Calculated properties

| crystal | symmetry | system | functional | remark | result |
|---|---|---|---|---|---|
| monoclinic CsCaMnCl6 | C2 | I at the Cl position (I_Cl) (site 1 of 3), on 1 of 18 sublattice sites | SevenNet-0 (machine-learned potential) | doubtful: it relaxed to a cell whose proportions differ from the given one's by over 8% | ΔE_sub 0.8 eV |
| hexagonal iron germanium telluride | P6_3/mmc | ultrathin sheet, 1 monolayer | r²SCAN+D3(BJ) | - | total magnetic moment per atom 1.2 μB/atom |